Computed values

compound, symmetry, theory, result
CaCoZnP, P4/nmm, r2SCAN, Co quadrupolar coupling magnitude 9.02 MHz; position of the highest-frequency peak in the cobalt NQR spectrum 1.93 MHz; electric field gradient (EFG) V_zz at zinc nuclei 2.50 ×10²¹ V/m²; zinc electric field gradient (EFG) asymmetry parameter 0.00; Zn quadrupolar coupling magnitude 7.38 MHz; position of the highest-frequency peak in the zinc NQR spectrum 2.22 MHz
BaPdZn2, Cmcm, r2SCAN, Pd quadrupolar coupling magnitude 158 MHz; position of the highest-frequency peak in the palladium NQR spectrum 45.0 MHz; electric field gradient (EFG) V_zz at zinc nuclei 5.81 ×10²¹ V/m²; zinc electric field gradient (EFG) asymmetry parameter 0.21; Zn quadrupolar coupling magnitude 17.2 MHz; position of the highest-frequency peak in the zinc NQR spectrum 5.10 MHz
Cu2PtGa, P4/mmm, r2SCAN, Ga quadrupolar coupling magnitude 17.3 MHz; position of the highest-frequency peak in the gallium NQR spectrum 8.65 MHz
Sr2GaWO6, P2_1/c, r2SCAN+U, Ga quadrupolar coupling magnitude 19.1 MHz; position of the highest-frequency peak in the gallium NQR spectrum 9.74 MHz; electric field gradient (EFG) V_zz at tungsten nuclei 8.69 ×10²¹ V/m²; tungsten electric field gradient (EFG) asymmetry parameter 0.15
Sr2ZnAs2, Ibam, r2SCAN+rVV10, Zn quadrupolar coupling magnitude 1.55 MHz; position of the highest-frequency peak in the zinc NQR spectrum 0.465 MHz; electric field gradient (EFG) V_zz at arsenic nuclei -8.64 ×10²¹ V/m²; arsenic electric field gradient (EFG) asymmetry parameter 0.33; As quadrupolar coupling magnitude 65.0 MHz; position of the highest-frequency peak in the arsenic NQR spectrum 33.1 MHz
Rb2ThMo3O12, C2/c, r2SCAN, Th quadrupolar coupling magnitude 1209 MHz; position of the highest-frequency peak in the thorium NQR spectrum 322 MHz
K2Hg3Ta2S8, C2, r2SCAN+rVV10, Ta quadrupolar coupling magnitude 313 MHz; position of the highest-frequency peak in the tantalum NQR spectrum 63.5 MHz
CaCu2Al10, Fmmm, r2SCAN, Cu quadrupolar coupling magnitude 10.5 MHz; position of the highest-frequency peak in the copper NQR spectrum 5.46 MHz
Nb2RuPd6, C2/m, r2SCAN, Ru quadrupolar coupling magnitude 89.6 MHz; position of the highest-frequency peak in the ruthenium NQR spectrum 26.8 MHz
La2MgSb2, P4/mbm, r2SCAN+rVV10, Mg quadrupolar coupling magnitude 2.57 MHz; position of the highest-frequency peak in the magnesium NQR spectrum 0.772 MHz; electric field gradient (EFG) V_zz at antimony nuclei 13.4 ×10²¹ V/m²; antimony electric field gradient (EFG) asymmetry parameter 0.03; Sb quadrupolar coupling magnitude 176 MHz; position of the highest-frequency peak in the antimony NQR spectrum 52.7 MHz
CaNiPdAs2, I-4m2, r2SCAN, Ni quadrupolar coupling magnitude 5.01 MHz; position of the highest-frequency peak in the nickel NQR spectrum 2.51 MHz; electric field gradient (EFG) V_zz at arsenic nuclei 13.6 ×10²¹ V/m²; arsenic electric field gradient (EFG) asymmetry parameter 0.18; As quadrupolar coupling magnitude 102 MHz; position of the highest-frequency peak in the arsenic NQR spectrum 51.3 MHz
C3HF6KO4S2, C2/c, r2SCAN+rVV10, H quadrupolar coupling magnitude 0.201 MHz; position of the highest-frequency peak in the hydrogen NQR spectrum 0.159 MHz